Computed values

[LAK on r2SCAN geometries] amorphous form of InGaZnO4, O atom (bonded to 1 In, 1 Ga and 1 Zn; 2.23 Å from the defect) at interstitial H (charge +1; as a hydroxyl; nearest metals Zn at 2.4 Å, Ga at 2.5 Å, In at 2.8 Å, In at 2.9 Å and Zn at 2.9 Å) (remark: such values missed their lab check; a learned potential made the glass; includes a lasting rearrangement of the glass): ¹⁷O quadrupolar coupling constant C_Q = 4.87 MHz
[transition-state theory on rev-vdW-DF2//r2SCAN+rVV10] bare Cu(111), reaction Ta(NMe2)5 → Ta(NMe2)4* + NMe2* (Ta(NMe2)5 = pentakis(dimethylamido)tantalum) at a full inhibitor layer of butanethiol (bound by BuSH → C4H9S* + ½ H2; 6.1 per nm²), 1.48 nm² cell, gas at 10 Pa (remark: not checked against measurements; a higher saddle may lie on the way; a surface atom is drawn up, over an unknown barrier; from a constrained structure, not a true saddle; with estimated vibrations): decadic logarithm of the rate coefficient in s⁻¹ for reaction out of the adsorbed state at 250 °C = -15.0